DFT results

At the r2SCAN+U level, Ni₂O₁₅V₈ in C2/c, #15 shows a density of 5.10 g/cc, a signed distance to the hull of all other phases (positive above) of 19 meV/atom and an electronic density of states at the Fermi level N(E_F) of 0.14 per eV per atom.